Calculated properties

formula & system & functional & remark & result \\
\hline
amorphous In-Zn oxide (In:Zn = 1:2) & In atom (bonded to 5 O; 3.78 Å from the defect) at interstitial H (charge -1; as H on metal; nearest metals Zn at 1.7 Å, Zn at 1.8 Å, In at 2.1 Å, Zn at 3.1 Å and Zn at 3.7 Å) & HSE06 on r²SCAN geometries & such values missed their lab check, which had only other elements; a learned potential made the glass; usually not the lowest form at this charge & quadrupole coupling C_Q of ¹¹⁵In -115 MHz \\
amorphous TiO2 with 4.1 OH per nm² & reaction MoCl5 → MoCl4* + Cl* at a full inhibitor layer of ethanol (bound by EtOH + OH* → C2H5O* + H2O; 4.1 per nm²), less one molecule per cell,, 1.46 nm² cell, gas at 10 Pa & transition-state theory on r²SCAN+rVV10 & not checked against measurements; from a constrained structure, not a true saddle; one patch of a glass that a learned potential made; the constraint may raise the top; the product can fall back, so it assumes a further step that takes 1 s; with estimated vibrations & log10 of the net rate per site in s⁻¹, ignoring competing reactions (250 °C) 4.1; log10 of the net rate per site in s⁻¹, ignoring competing reactions (400 °C) 1.0; log10 of the net rate per site in s⁻¹, ignoring competing reactions (550 °C) -1.7 \\
tBuCOOH adsorbed on Ru(0001), with a quarter layer of O in hcp hollows (2×2) & coverage 0.99 per nm², intact & rev-vdW-DF2 & - & shortest bond from adsorbate O to surface Ru 2.12 Å \\
regular Si-O bond near the interface of SiO2 on Si0.5Ge0.5(001) strained to Si & 0.6 Å into the Si0.5Ge0.5 from interface 1, total charge 0, reaction: Si-O + H2 → Si-H + H-O & HISS & one path at one site in one model; the reactants have a lower arrangement; not checked against measurements & energy of the initial state relative to the neutral site alone and H2 in the gas 0.28 eV \\
gaseous AlH(iBu) & name: hydrido(isobutyl)aluminium & ωB97M-V//ωB97X-D3(BJ) & - & Al 3p share of the orbital emptied by vertical ionization 45 %; Al 3s share of the orbital emptied by vertical ionization 24 %; C 2p share of the orbital emptied by vertical ionization 12 %; H 1s share of the orbital emptied by vertical ionization 11 %; share of the orbital emptied by vertical ionization that lies outside the free atoms' occupied shells 7 %; root-mean-square radius of the orbital emptied by vertical ionization 1.9 Å \\
Cu in place of one Mo atom 2.5 Å below the Mo(111) surface & - & r²SCAN+rVV10 on rescaled rev-vdW-DF2 geometries & the same calculation in rev-vdW-DF2 missed its lab check on pure metals & substitution energy (Cu taken from solid Cu, Mo returned to solid Mo) 1.44 eV \\
non-crystalline In–Ga–Zn oxide with [In]:[Ga]:[Zn] = 2:1:3 & Zn atom (bonded to 5 O; to 6 O without the defect; 2.53 Å from the defect) at an O vacancy (charge +2; the missing O was bonded to 1 In, 1 Ga and 2 Zn; nearest metals Zn at 1.8 Å, In at 2.1 Å, Zn at 2.5 Å, Ga at 2.7 Å and Zn at 3.1 Å) & LAK on r²SCAN geometries & such values missed their lab check; a learned potential made the glass; includes a lasting rearrangement of the glass & quadrupole coupling C_Q of ⁶⁷Zn -14.8 MHz \\
1,3-dimethylimidazol-2-ylidene adsorbed on Co(0001), with a full layer of H in fcc hollows & coverage 1.19 per nm², reacted: C5H9N2 (with H from the surface, unbound) & rev-vdW-DF2 & not checked against measurements; other products may be lower & reactive adsorption energy from the gas (negative if exothermic) -1.50 eV \\